First-principles data

[HSE06] Cr6AlGaN2 (Fm-3m): ΔHf = 0.4 eV atom⁻¹